DFT results

Compound  Symmetry  Case  Method  Remark  Result
Ag2WSe4  I-42m  sheet, 1 layer  rVV10  -  hole mass (harmonic mean over directions) 0.488 m_e
MgAg2SiS4  Fmm2  -  DFT-PBEsol  doubtful  hole mass (harmonic mean over directions) 1.050 m_e
FrYO2  P63/mmc  -  DFT-PBEsol  -  hole mass (harmonic mean over directions) 0.799 m_e; shear modulus (Hill average) 42.14 GPa; Young's modulus (Hill average) 108.8 GPa; elastic constant C11 191.1 GPa; elastic constant C12 59.23 GPa
BaSr3PBr5  Imm2  -  optB88-vdW  doubtful  hole mass (harmonic mean over directions) 0.893 m_e
Os₄Sb₄Te₃S  #1  -  DFT-PBEsol  -  hole mass (harmonic mean over directions) 0.701 m_e; energy of mixing from OsSbTe and OsSbS in the P21/c structure 43.78 meV/atom
Sr₂TeSeV₄O₁₆  #12  -  r2SCAN+rVV10  doubtful  hole mass (harmonic mean over directions) 2.174 m_e
TeSe₂  #5  two-dimensional (2D) nanosheet, 3-layer slab  r2SCAN+D3(BJ)  -  hole mass (harmonic mean over directions) 0.357 m_e
Ra₄Mg₄SbP₃H₄  #156  -  r2SCAN+rVV10  -  hole mass (harmonic mean over directions) 0.867 m_e
CsTl₂H₃F₆  #12  -  optPBE-vdW  doubtful  hole mass (harmonic mean over directions) 2.719 m_e
MgZnSnO₄  #74  -  DFT-PBEsol  doubtful  hole mass (harmonic mean over directions) 1.551 m_e
TaOI₂  #12  -  r2SCAN+D3(BJ)  doubtful  hole mass (harmonic mean over directions) 1.439 m_e
ordered Cd₀.₂Zn₀.₈O  #82  -  r2SCAN+D4  -  hole mass (harmonic mean over directions) 0.412 m_e
Ga₆Se₅S  #8  -  PBEsol+D3(BJ)  -  hole mass (harmonic mean over directions) 0.272 m_e
In2F3  C2/m  -  AM05  -  hole mass (harmonic mean over directions) 0.843 m_e; shear modulus (Hill average) 14.63 GPa; Young's modulus (Hill average) 38.65 GPa; Poisson's ratio (Hill average) 0.321; longitudinal speed of sound in a polycrystal 3.322 km/s
ordered InSe₀.₅S₀.₅  #186  two-dimensional (2D) nanosheet, 1 monolayer  rVV10  -  hole mass (harmonic mean over directions) 3.557 m_e
Ga₂Al₃BSb₅As  #8  -  DFT-r2SCAN  -  hole mass (harmonic mean over directions) 0.141 m_e; energy of mixing from Ga2Al3BAs6 and Ga2Al3BSb6 in the Cm structure 14.48 meV/atom
SnGeSe₂S₂  #1  -  DFT (LDA)  -  hole mass (harmonic mean over directions) 0.531 m_e
Mo2SSe2Te  Cm  -  DFT-PBEsol  -  hole mass (harmonic mean over directions) 1.254 m_e
MgLa₂HfO₆  #148  -  DFT-PBEsol  -  hole mass (harmonic mean over directions) 1.051 m_e
In₃GaAl₂P₆  #21  -  rSCAN  -  hole mass (harmonic mean over directions) 0.256 m_e
Cu₄SnSiS₆  #8  -  HSE12  doubtful  hole mass (harmonic mean over directions) 0.952 m_e
Cs2SrGe2Se4  C2/m  -  DFT-PBEsol  -  hole mass (harmonic mean over directions) 0.498 m_e
ordered BiSe₀.₅S₁.₅  #8  -  DFT (LDA)  -  hole mass (harmonic mean over directions) 0.286 m_e
Fr₂NaAsBr₆  #225  -  DFT-r2SCAN  -  hole mass (harmonic mean over directions) 1.833 m_e